| compound | symmetry | system | theory | theoretical direct band gap [eV] |
|---|---|---|---|---|
| Al₃PAs₂ | #44 | (001) in-plane biaxial strain of +1.5% | B3LYP | 2.992 |